Computed values

B5N2P2As (#160) was studied in AM05 (remark: doubtful: it includes the strain energy of another functional's geometry), where its enthalpy of formation equals -0.12 eV/atom.
Within LDA, ordered Cs0.75Rb0.25I (#65) is found to have a calculated energy gap of 3.52 eV.